Computed values

Calculations on an O vacancy (charge 0; 1.7 Å into the amorphous SiO2 from the interface; nearest its centre are Si at 1.5 Å, Si at 1.6 Å and O at 2.5 Å) in a stack of SiO2 on 4H-SiC(11-20) with PBEsol on HSE06 geometries (remark: atoms' shifts narrowly missed their lab check; one small model of the interface) yield a defect-induced initial-state O 1s CLS of a single atom at 3.0 Å from the centre of the defect of -0.22 eV, a defect-induced initial-state C 1s CLS of a single atom at 3.1 Å from the centre of the defect of -0.10 eV, a defect-induced O 1s core-level binding energy shift (initial-state approximation, mean of 2 atoms at 3.1 Å from the defect centre) of 0.10 eV, a defect-induced initial-state Si 2p CLS of a single atom at 3.4 Å from the centre of the defect of 0.05 eV, a defect-induced O 1s core-level binding energy shift (initial-state approximation, mean of 3 atoms at 3.5 Å from the defect centre) of 0.02 eV and a defect-induced initial-state O 1s CLS of a single atom at 3.6 Å from the centre of the defect of 0.03 eV.